the aqueous equilibrium [HfCl3(H2O)5]⁺ + Cl⁻ ⇌ [HfCl4(H2O)2] + 3 H2O was studied in ωB97M-V/SMD//B3LYP-D4 with 12 explicit outer waters plus a DLPNO-CCSD(T) correction found without them (remark: the same calculation in ωB97M-V/SMD missed its lab check; the method's mean absolute error on like measurements is 2.3 log units), where its decadic logarithm of the complexation constant at 25 °C equals 3.1. the aqueous conversion of [Hf(O2)(OH)4(H2O)]²⁻ (distorted pentagonal bipyramidal, singlet, ligand bound by 2 O) to [Hf(O2)(OH)4]²⁻ (trigonal prismatic, singlet, ligand bound by 2 O) (balanced by liquid water; ligand, in any protonation state: peroxide) was studied in PBE0-D3(BJ)/SMD//B3LYP-D4 with no outer waters (remark: not checked against measurements), where its ΔG°(25 °C) equals -12.3 kJ/mol. an isolated He⁰–Cl⁰ atom pair (energies in the center-of-mass system, collision at zero impact parameter, lowest state found) was studied in scalar-relativistic MP2 (remark: not checked against measurements), where its turning-point distance for a collision energy of 1 eV equals 1.732 Å, its turning-point distance for a collision energy of 3 eV equals 1.416 Å, its turning-point distance for a collision energy of 10 eV equals 1.056 Å, its turning-point distance for a collision energy of 30 eV equals 0.760 Å, its turning-point distance for a collision energy of 100 eV equals 0.531 Å and its turning-point distance for a collision energy of 300 eV equals 0.3495 Å. Within r2SCAN+rVV10//rev-vdW-DF2, the reaction SiH3* → SiH2* + H* on Si-terminated C54-TiSi2(111) (remark: the same calculation in rev-vdW-DF2 missed its lab check) is found to have a forward activation barrier from the adsorbed reactant of 0.26 eV. A Sb dopant on a Zn site (Sb(Zn)) in sphalerite ZnTe (dopant-favourable growth limit, (Δμ_Sb, Δμ_Zn) = (0, -0.85) eV with respect to the elements) was studied in r2SCAN+rVV10 with HSE06 band edges (remark: not checked against measurements), where its E_form at the VBM (q = +2) equals 0.67 eV, its E_form at the VBM (q = +1) equals 0.76 eV, its E_form at the VBM (q = 0) equals 2.07 eV, its E_form at the VBM (q = -1) equals 3.76 eV, its E_form at the VBM (q = -2) equals 5.97 eV and its formation energy with the Fermi level at midgap equals 1.93 eV. Within optB88-vdW//r2SCAN+rVV10, the reaction Mo(C6H6)2 → Mo(C6H6)* + C6H6 at a full inhibitor layer of acetic acid (bound by AcOH + OH* → C2H3O2* + H2O; 5.4 per nm²), less one molecule per cell, on amorphous Al2O3 with 7.2 OH per nm² (1.11 nm² cell) (remark: not checked against measurements; a structure isn't fully relaxed; one patch of a glass that a learned potential made; the reference layer relaxed to a lower form; the separated products may be too high; the slab has a lower form) is found to have a reaction energy from the separated reactants to the separated products of 1.87 eV. A C atom (in C7H5CoO2; bonded to O and Co) of reacted CoCp(CO)2 (inserted into a surface Si-O bond) on dried amorphous SiO2, with strained, exposed Si and 1.4 free OH per nm² (coverage 0.69 per nm²) was studied in PBEsol ΔSCF on r2SCAN+rVV10 geometries (remark: its lab check passed, but had no case like this; one small patch, and a learned potential made the glass; the surface is metastable, as it has a lower form; other products may be lower; less sure, as electrons probably drifted into a level that the hole pulls down), where its C 1s binding energy (referenced to the vacuum level of the adsorbate-free surface, calibrated to one measured line) equals 293.26 eV. Within RPBE on rescaled r2SCAN geometries, an isolated 0.67 nm thick (110) slab of Rh in #225 (5 atomic planes, ordered array of 9.8 O adatoms per nm² on the upper surface) (remark: functionals differ widely on its moments) is found to have a largest local magnetic moment on any atom of 0.00 Bohr magnetons. oxygen vacancy near the a-HfO₂/a-SiO₂ interface (a-HfO₂ side of interface 1, d = 1.2 Å) was studied in DFT-HSE06 (remark: one site in one model; a metastable level; this method missed its lab check), where its (+1/0) charge transition level above the VBM of amorphous HfO₂ equals 3.70 eV. Within HSE06 on r2SCAN geometries, an In atom (neighbours O at 2.11, 2.13, 2.17, 2.22 and 2.24 Å; nearest metal Ga at 3.10 Å; 4.09 Å from the defect) at an O vacancy (charge +1; the missing O was bonded to 2 In and 2 Ga; nearest metals In at 1.8 Å, Ga at 2.0 Å, In at 2.3 Å, Ga at 2.8 Å and Ga at 3.4 Å) in amorphous In-Ga oxide (In:Ga = 2:1) (remark: a learned potential made the glass; it may ionize in a larger cell; this form is never the stable one in HSE06) is found to have a s-orbital spin population in the atom's PAW sphere of 0.007 electrons, a p-electron spin moment of the atom within its PAW sphere of 0.002 electrons and a d-projected spin population within the atomic PAW sphere of 0.000 electrons. the gas-phase dissociative electron attachment e⁻ + nPrSH → nPr⁻ + SH (parent molecule: 1-propanethiol) was studied in PBE0-D3(BJ)//ωB97X-D3(BJ) (remark: not checked against measurements), where its reaction threshold energy from thermochemistry at 0 K equals 3.26 eV. Within rev-vdW-DF2//r2SCAN+rVV10, SiMe3(NMe2) adsorbed on a free sheet of graphene (0.77 intact molecules per nm²) (remark: not checked against measurements) is found to have a binding energy to the surface (negative if bound) of -0.51 eV.